{"compound": "MgO", "space_group": "Fm-3m", "system": "Ti on Mg's site next to a vacancy of O, charge +1, spin 1/2, about C2v symmetry", "method": "DD-PBE0 on HSE06 geometries", "net unpaired spin on all magnesium atoms combined [electrons]": -0.01, "net unpaired spin on all oxygen atoms combined [electrons]": 0.08, "net unpaired spin on all titanium atoms combined [electrons]": 0.93}